Simulation summary

formula & system & functional & remark & result \\
\hline
TiN(100) (clean surface) & reaction [C6H6N]* + MoOF4 → F* + [C6H6N]MoOF3* at a full inhibitor layer of aniline (bound by aniline → C6H6N* + ½ H2; 4.5 per nm²), 1.78 nm² slab cell, gas phase at 10 Pa & transition-state theory on r2SCAN+rVV10 & not checked against measurements; from a constrained structure, not a true saddle; the adsorbed precursor is ionized, so this holds only at about one per cell; the top may be a constrained point on the way into the layer; with estimated vibrations & log10(A / s⁻¹) for the reaction from the adsorbed state at 400 °C 12.2; log10 of the forward rate constant from the adsorbed state (s⁻¹) at 400 °C 1.2 \\
bare Cu(111) & reaction Hf(NMe2)4 → C8H23HfN4* + H* (by C-H scission; Hf(NMe2)4 = tetrakis(dimethylamido)hafnium) at a full inhibitor layer of butylphosphonic acid (bound by BuPO3H2 → PC4H10O3* + ½ H2; 5.4 per nm²), 1.48 nm² cell, gas at 10 Pa & transition-state theory on r2SCAN+rVV10 & not checked against measurements; a surface atom is drawn up, over an unknown barrier; from a constrained structure, not a true saddle; with estimated vibrations & log10(A / s⁻¹) for the reaction from the adsorbed state at 250 °C 9.9; log10 of the forward rate constant from the adsorbed state (s⁻¹) at 250 °C -27.7 \\
amorphous SiO2 with 4.1 OH/nm² & reaction O-H* + RuO4 → O-RuO3(OH)* at a full inhibitor layer of 1,2,4-triazole (bound by triazole + OH* → C2H2N3* + H2O; 3.4 per nm²), 1.45 nm² slab cell, gas phase at 10 Pa & transition-state theory on r2SCAN+rVV10 & not checked against measurements; an unconfirmed saddle; one patch of a glass that a learned potential made; the slab has a lower form; with estimated vibrations & log10(A / s⁻¹) for the reaction from the adsorbed state at 250 °C 11.2; log10 of the forward rate constant from the adsorbed state (s⁻¹) at 250 °C -4.1 \\
bare Ru(0001) & reaction Hf(NMe2)4 → Hf(NMe2)3* + NMe2* (Hf(NMe2)4 = tetrakis(dimethylamido)hafnium) at a full inhibitor layer of bis(dimethylamino)dimethylsilane (bound by SiMe2(NMe2)2 → SiC6H17N2* + ½ H2; 1.9 per nm²), 1.57 nm² cell, gas at 10 Pa & transition-state theory on r2SCAN+rVV10 & not checked against measurements; from a constrained structure, not a true saddle; the inhibitors move aside, over an unknown barrier; with estimated vibrations & log10(A / s⁻¹) for the reaction from the adsorbed state at 250 °C 8.6; log10 of the forward rate constant from the adsorbed state (s⁻¹) at 250 °C -14.4 \\
amorphous HfO2 with 6.7 OH per nm² & reaction O-[C4H12NSi]* + HfCp(OMe)3 → O-Hf(C5H5)(OMe)2* + [C4H12NSi]OMe (HfCp(OMe)3 = (cyclopentadienyl)trimethoxohafnium) at a full inhibitor layer of bis(dimethylamino)dimethylsilane (bound by SiMe2(NMe2)2 + H* → SiC4H12N* + C2H7N; 1.7 per nm²), less one molecule per cell,, 1.19 nm² cell, gas at 10 Pa & transition-state theory on r2SCAN+rVV10 & not checked against measurements; one patch of a glass that a learned potential made; with estimated vibrations & log10(A / s⁻¹) for the reaction from the adsorbed state at 250 °C 13.1; log10 of the forward rate constant from the adsorbed state (s⁻¹) at 250 °C -5.8 \\
bare Mo(110) & reaction GaMe3 → GaMe2* + Me* (GaMe3 = trimethylgallium) at a full inhibitor layer of (dimethylamino)trimethylsilane (bound by SiMe3(NMe2) → SiC5H14N* + ½ H2; 2.0 per nm²), less one molecule per cell,, 1.54 nm² cell, gas at 10 Pa & transition-state theory on r2SCAN+rVV10 & not checked against measurements; from a constrained structure, not a true saddle; the true top may be higher; with estimated vibrations & log10(A / s⁻¹) for the reaction from the adsorbed state at 250 °C 13.1; log10 of the forward rate constant from the adsorbed state (s⁻¹) at 250 °C 9.1 \\
clean (110) facet of W & reaction Ta(NtBu)(NMe2)3 → Ta(NMe2)3* + NtBu* (Ta(NtBu)(NMe2)3 = (tert-butylimido)tris(dimethylamido)tantalum), 1.13 nm² slab cell, gas phase at 10 Pa & transition-state theory on r2SCAN+rVV10 & this method missed its lab check on sticking probabilities; crowded by its periodic images; with estimated vibrations & log10(A / s⁻¹) for the reaction from the adsorbed state at 250 °C 13.3; log10 of the forward rate constant from the adsorbed state (s⁻¹) at 250 °C 5.6 \\
a-Si3N4 with 4.3 NH2/nm² and 4.3 NH/nm² & reaction HCOOH → O2CH* + H* (by O-H scission, opening one of the surface's Si-N bonds), 1.16 nm² slab cell, gas phase at 10 Pa & transition-state theory on r2SCAN+rVV10 & this method missed its lab check on sticking probabilities; its edge-sharing tetrahedra may be unusually reactive; one patch of a glass that a learned potential made; the saddle may be that of another motion; the slab has a lower form; with estimated vibrations & log10(A / s⁻¹) for the reaction from the adsorbed state at 250 °C 13.5; log10 of the forward rate constant from the adsorbed state (s⁻¹) at 250 °C 9.1 \\
hydroxylated m-ZrO2(-111) slab carrying 4.5 bridging OH per nm² & reaction C6H11* + H2O → C6H12O + H* at a full inhibitor layer of 3-hexyne (bound by hexyne + H* → C6H11*; 3.0 per nm²), 1.33 nm² slab cell, gas phase at 10 Pa & transition-state theory on r2SCAN+rVV10 & this method missed its lab check on layers' densities and losses; a higher saddle may lie on the way; with estimated vibrations & log10(A / s⁻¹) for the reaction from the adsorbed state at 250 °C 12.9; log10 of the forward rate constant from the adsorbed state (s⁻¹) at 250 °C -13.0 \\
clean (111) facet of Pt & reaction Hf(NMe2)4 → Hf(NMe2)3* + NMe2* (Hf(NMe2)4 = tetrakis(dimethylamido)hafnium) at a full inhibitor layer of acetylacetone (enol) (bound by Hacac → C5H7O2* + ½ H2; 2.4 per nm²), 1.67 nm² slab cell, gas phase at 10 Pa & transition-state theory on r2SCAN+rVV10 & not checked against measurements; from a constrained structure, not a true saddle; other bonds change too; the inhibitors move aside, over an unknown barrier; with estimated vibrations & log10(A / s⁻¹) for the reaction from the adsorbed state at 250 °C 11.7; log10 of the forward rate constant from the adsorbed state (s⁻¹) at 250 °C -2.6 \\
bare C54-TiSi2(001) & reaction Hf(NMe2)4 → Hf(NMe2)3* + NMe2* (Hf(NMe2)4 = tetrakis(dimethylamido)hafnium) at a full inhibitor layer of butylphosphonic acid (bound by BuPO3H2 → PC4H10O3* + H*; 3.8 per nm²), 1.57 nm² cell, gas at 10 Pa & transition-state theory on r2SCAN+rVV10 & not checked against measurements; from a constrained structure, not a true saddle; the slab has a lower form; the top may be a constrained point on the way into the layer; with estimated vibrations & log10(A / s⁻¹) for the reaction from the adsorbed state at 250 °C 8.1; log10 of the forward rate constant from the adsorbed state (s⁻¹) at 250 °C -10.7 \\
amorphous Al2O3 with 7.2 OH per nm² & reaction O-H* + Mo(MeCp)(CO)2(NO) → O-Mo(CO)2(NO)* + MeCpH (Mo(MeCp)(CO)2(NO) = dicarbonyl(methylcyclopentadienyl)(nitrosyl)molybdenum) at a full inhibitor layer of acetic acid (bound by AcOH + OH* → C2H3O2* + H2O; 5.4 per nm²), 1.11 nm² cell, gas at 10 Pa & transition-state theory on r2SCAN+rVV10 & not checked against measurements; one patch of a glass that a learned potential made; the reference layer relaxed to a lower form; the slab has a lower form; with estimated vibrations & log10(A / s⁻¹) for the reaction from the adsorbed state at 250 °C 11.7; log10 of the forward rate constant from the adsorbed state (s⁻¹) at 250 °C -16.1 \\
amorphous MoO3, OH coverage 4.1 nm⁻² (native MoOx model) & reaction O-H* + Hf(MeCp)2Me(OMe) → O-Hf(MeCp)2(OMe)* + CH4 (Hf(MeCp)2Me(OMe) = methoxo(methyl)bis(methylcyclopentadienyl)hafnium), 1.46 nm² slab cell, gas phase at 10 Pa & transition-state theory on r2SCAN+rVV10 & this method missed its lab check on sticking probabilities; a lower, reacted state exists; an electron probably moves on adsorption; an upper limit; from a constrained structure, not a true saddle; one patch of a glass that a learned potential made; with estimated vibrations & log10(A / s⁻¹) for the reaction from the adsorbed state at 250 °C 11.1; log10 of the forward rate constant from the adsorbed state (s⁻¹) at 250 °C 4.2 \\